Simulation summary

Crystal & Case & Theory & Remark & Initial-state In 1s core-level binding energy shift relative to the In average in the defect-free film [eV] & Initial-state In 1s core-level binding energy shift relative to the same atom in the defect-free structure [eV] \\
\hline
InGaZnO$_{4}$ (amorphous, low density, 5.24 g/cm³) & In atom (bonded to 5 O; to 6 O without the defect; 3.81 Å from the defect) at interstitial H (charge -1; as H on metal; nearest metals Ga at 1.6 Å, Zn at 2.4 Å, Zn at 2.4 Å, Zn at 2.8 Å and In at 3.0 Å) & r2SCAN meta-GGA & not checked against measurements; a learned potential made the glass; usually not the lowest form at this charge; without the cell's charged background, about 0.2 eV higher per unit of positive charge; with the core hole its sign may differ & 0.25 & -0.24 \\